Simulation summary

4H-SiC (P6_3mc, hexagonal), 4H, hexagonal Si site by PBEsol => smallest eigenvalue of the on-site force-constant matrix of Si 24.6 eV/Å², on-site force constant of Si along the intermediate principal axis 25.3 eV/Å², maximum principal value of the onsite force-constant tensor Φii of the silicon atom 25.3 eV/Å²
diamond-cubic Ge (Fd-3m), interstitial Si, charge +2 by PBEsol (remark: from a small supercell, whose images affect the defect strongly; the host's gap nearly or wholly closes in this functional) => onsite force constant Φii of the silicon atom along any direction 4.3 eV/Å²